Task: estimate the r2SCAN+rVV10 result for monoclinic O$_2$Rb$_2$Se$_2$U in No. 12.
Answer: O-site V$_{zz}$ 0.82 ×10²¹ V/m², EFG asymmetry parameter η at the O site 0.67, unsigned quadrupole coupling constant (QCC) of O 0.505 MHz, maximum oxygen nuclear quadrupole resonance (NQR) frequency 0.141 MHz, Se-site V$_{zz}$ -11.3 ×10²¹ V/m² and EFG asymmetry parameter η at the Se site 0.09